DFT results

crystal & space group & theory & theoretical VBM–CBM gap [eV] \\
\hline
ZnIn2P2I2 & R3m, #160 & rev-vdW-DF2 & 0.0 \\
BaSrZr2O6 & Fm-3m & DFT-PBE & 3.3 \\